Simulation summary

CaAu₅ (No. 216) / HSE12s / average DOS within approximately ±0.2 eV of the Fermi level 0.284 states/eV per atom
RbAgAsCl₆ (No. 5) / SevenNet-l3i5 (machine-learned potential) (remark: without LO-TO splitting) / highest Γ-point phonon frequency 260 cm⁻¹
CdTe, sheared by +1.5% between the [110] and [001] axes / HSE06 hybrid DFT / theoretical minimum direct band gap 1.476 eV [measured: unstrained CdTe (zinc blende, F-43m): band gap = 1.5 eV]
ThTeF2 (Pmmn), -0.8% uniaxial strain along [001] / OFR2 / average volume per atom 18.9 Å^3/atom
Ti₃MoWAl (No. 139) / EAM (force field) (remark: doubtful: it relaxed to a cell whose proportions differ from the given one's by over 8%) / bulk modulus B 143 GPa
YSeO₃F (No. 11), +1.5% strain along [100], no Poisson relaxation / r2SCAN meta-GGA / ε(0) 7.5
CaYRu₂Si₂ (No. 99) / PBEsol+DMFT / largest paramagnetic-state d-shell local moment at long times 0.036 Bohr magnetons / highest instantaneous on-site magnetic moment of the d electrons 1.407 Bohr magnetons / mass enhancement m*/m 1.047
stannite Cu₂CdGeSe₄, +0.8% strain applied along the [100] axis / DFT (PBEsol) / average volume per atom 22.7 Å^3/atom
InAlPSb (R3m) / vdW-DF-cx / theoretical electronic band gap 0.00 eV
AgCd₂InO₄ (No. 121) / DFT (PBEsol) / c44 14.38 GPa / Poisson's ratio (Hill) 0.462
Ba₃CaSe₄ (No. 123), -4.5% strain applied along the [110] axis / HSE06 hybrid DFT / theoretical electronic band gap 2.60 eV
K₂RuO₂F (No. 164) / HSE06 hybrid DFT / maximum spin magnetic moment on a single atom 0.766 Bohr magnetons
Mn2CoNi9 (P-3m1) / DFT (PBEsol) / average DOS within approximately ±0.4 eV of the Fermi level 1.129 states/eV per atom / spin polarization P close to the Fermi level -29.35 % / Voigt–Reuss–Hill shear modulus 106.9 GPa / modulus of elasticity (Hill average) 274.3 GPa / c11 379.0 GPa / c12 137.0 GPa
D03 Fe₃Ga, at 2 GPa / r2SCAN meta-GGA (remark: without LO-TO splitting) / highest Γ-point phonon frequency 295 cm⁻¹
Sn₃GeO₈ (No. 12) / rigid-ion Morse (force field) / average volume per atom 11.3 Å^3/atom
AgYSn2 (P4/mmm), on the lattice of MgYSn2 / r2SCAN meta-GGA / nearest-neighbor distance averaged over all atoms 3.226 Å / Ag-site bond length averaged over the 12 nearest neighbours 3.272 Å